{"compound": "rhombohedral BaTiO₃", "method": "GGA-PBEsol", "calculated minimum direct energy gap [eV]": 2.62, "measured": "BaTiO3 (tetragonal, P4mm): smallest direct gap = 3.05 eV (single crystal, 298 K, from k^2 extrapolation, optical absorption edge)"}
{"compound": "TaW₆", "space_group": "R3̄m", "method": "Meep, on r2SCAN+D4", "extinction ratio of the wire grid at 365 nm [dB]": 38.9, "transmission of the wire grid at 365 nm [%]": 64}
{"compound": "CmVO₄", "space_group": "P2₁/c", "method": "r2SCAN+U", "V/N [A^3/atom]": 13}
{"compound": "β-BaCu₂S₂", "method": "HSE06", "calculated minimum direct energy gap [eV]": 1.45, "calculated band-gap energy (incl. SOC) [eV]": 1.44, "measured": "BaCu2S2 (phase not stated): band gap = 2.3 eV; BaCu2S2 (α, Pnma): band gap = 2.3 eV"}
{"compound": "Hf2TiSiO8", "space_group": "I-4", "method": "r²SCAN", "V/N [A^3/atom]": 10}
{"compound": "WMo₂Se₂S₄", "space_group": "Cmcm", "method": "HSE06+D3", "V/N [A^3/atom]": 17}
{"compound": "Ba₆Y₁₇InO₃₂", "space_group": "Pm", "method": "r2SCAN+rVV10", "formation energy per atom [eV/atom]": -3.6}
{"compound": "L12 TiAl₃", "method": "r²SCAN", "G [GPa]": 79, "E [GPa]": 194, "measured": "TiAl3 (tI8, I4/mmm): shear modulus = 93 GPa (polycrystal, average of single-crystal constants); TiAl3 (I4/mmm): Young's modulus = 220 GPa (nanoindentation)"}
{"compound": "MnWO4", "space_group": "P2/c", "system": "gap: HSE06, wavelength: 193, thickness: 500", "method": "r²SCAN", "calculated Kane energy EP of the lowest direct interband transition [eV]": 0.18}
{"compound": "BiAsO₄", "space_group": "I4₁/a", "method": "r2SCAN+rVV10", "net magnetization [μ_B/atom]": 0.0}
{"compound": "FeAlO₃", "space_group": "R3c", "method": "r2SCAN+U", "G [GPa]": 122, "E [GPa]": 312}
{"compound": "PaCoPb", "space_group": "F4̄3m", "method": "r²SCAN", "G [GPa]": 43, "E [GPa]": 117}
{"compound": "BeInAsTe", "space_group": "P3m1", "method": "r2SCAN+rVV10", "net magnetization [μ_B/atom]": 0.0}
{"compound": "HfMoTe₂S₂", "space_group": "P3̄m1", "system": "temperature: 300, bands: hse06", "method": "Boltzmann transport at a constant relaxation time (r2SCAN's bands fitted to HSE06's, with spin-orbit coupling)", "thermopower of the undoped material at 300 K [uV/K]": -77}
{"compound": "BaCa₂PN", "space_group": "P6₃/mmc", "system": "(101̄0) facet", "method": "r²SCAN", "ionization potential [eV]": 2.4}
{"compound": "half-Heusler MgAuSn", "space_group": "F4̄3m", "system": "(111) facet", "method": "r²SCAN", "specific surface energy [J/m^2]": 0.8}
{"compound": "TiTaRe₂", "space_group": "Fm3̄m", "system": "(311) facet", "method": "r²SCAN", "specific surface energy [J/m^2]": 3.6}
{"compound": "KAsS₂", "space_group": "C2/c", "method": "the static χ⁽²⁾, static, by perturbation theory", "largest zero-frequency second-harmonic coefficient d for co-polarized fields [pm/V]": 0.00, "powder average of the second-order non-linear coefficient d at zero frequency [pm/V]": 0.00}
{"compound": "W₂O₅", "space_group": "Pba2", "system": "temperature: 300", "method": "Boltzmann equation in r2SCAN+U", "mean fractional phonon linewidth ⟨Γ/ω⟩ at T = 300 K from r²SCAN+U [%]": 1.5, "proportion of κ_lat due to intermode phonon tunnelling at 300 K (Boltzmann transport, r²SCAN+U) [%]": 2.71}
{"compound": "gray antimony (Sb)", "method": "HSE06 with spin-orbit coupling", "E_inv (HSE06, negative for inverted bands) [eV]": -1.65, "HSE06+SOC band gap [eV]": 0.00, "HSE06 topological band gap [eV]": 0.00}
{"compound": "LiCaCuSiS₄", "space_group": "I4̄", "method": "r²SCAN", "static dielectric constant ε0": 12}
{"compound": "Ba₂PI", "space_group": "R3̄m", "method": "HSE06", "calculated bandgap energy [eV]": 1.9}
{"compound": "InGeS₃", "space_group": "P3̄1m", "method": "r2SCAN+rVV10", "κL along a at 300 K (BTE, r2SCAN) [W m⁻¹ K⁻¹]": 7.20, "component of the lattice thermal conductivity tensor along b at 300 K (DFT-r2SCAN, BTE) [W m⁻¹ K⁻¹]": 7.20, "lattice thermal conductivity along [001] at 300 K obtained by solving the BTE with r2SCAN force constants [W m⁻¹ K⁻¹]": 1.91, "MFP below which phonons contribute 50% of κ_lat at 300 K (r²SCAN, BTE) [nm]": 67.7, "average lattice thermal conductivity κL at 300 K without isotope scattering (Boltzmann transport equation, r2SCAN) [W m⁻¹ K⁻¹]": 5.47, "proportion of heat-carrying phonon scattering due to four-phonon interactions in an r2SCAN BTE calculation at 300 K [%]": 5.9}
{"compound": "Cu₃Ge₅P₆", "space_group": "I4̄3m", "method": "r²SCAN", "D_calc [g/cc]": 4.92, "energy relative to competing phases [meV per atom]": 93, "atomization energy per atom [eV/atom]": 3.70}